When ordered Sn0.25Si0.75 (space group P3m1, #156) is calculated with GFN1-xTB (tight binding), the elastic stiffness constant C44 is 22.23 GPa, the Voigt-Reuss-Hill Poisson ratio ν_VRH is 0.320, the longitudinal sound velocity vl (polycrystalline) is 5.715 km s⁻¹, the isotropic aggregate VS is 2.943 km s⁻¹ and the ΘD (elastic) is 339.6 K.
When the (001) AlTaO4 surface (space group C2/m, #12) (12.3-Å-thick slab) is calculated with PBE (remark: doubtful: it includes the strain energy of another functional's geometry), the surface energy γ is 0.71 J m-2.
We ran PBEsol on the (0001) corundum-type In2O3 surface (space group R-3c, #167) (7.3-Å-thick slab) and found that its VBM depth below vacuum is 6.74 eV. When In2O3 (Ia-3) is measured, the ionisation energy is 8.15 eV.
We ran HSE06@PBE on a freestanding sheet of CdCl2 (space group R-3m, #166) (number of layers: 2) and found that its VBM depth below vacuum is 8.91 eV.
We ran revTPSS on ordered Mg0.5Zn0.5GeTe3 (space group Pm, #6) (remark: doubtful: it includes the strain energy of another functional's geometry) and found that its enthalpy of formation is -0.19 eV per atom.
We ran PBE on the (100) CrB-type YSi surface (8.6-Å-thick slab) and found that its surface energy γ is 1.61 J m-2.
We ran PBE on In2PO5 (space group P-1, #2) (remark: doubtful: it includes the strain energy of another functional's geometry) and found that its enthalpy of formation is -1.79 eV per atom.
We ran LDA on the (100) surface of MgSiO3 (space group C2/m) (15.5 Å film) (remark: doubtful: it includes the strain energy of another functional's geometry) and found that its surface energy γ is 1.66 J m-2.
When Ga3PAs2 (space group P3m1) is calculated with PBE, the length of lattice vector a is 4.008 angstrom and the lattice constant c is 9.802 angstrom.
We ran SevenNet-0 (machine-learned potential) on the (010) surface of Fe2CoNi (space group Cm) (7.5 Å film) and found that its surface energy γ is 2.37 J m-2.
When B2 CeTe is calculated with PBEsol, the net magnetization is 0.66 μB per atom.
We ran PBEsol on the (11-20) surface of CoCu (space group R-3m) (6.2 Å film) and found that its net magnetization is 0.85 μB per atom.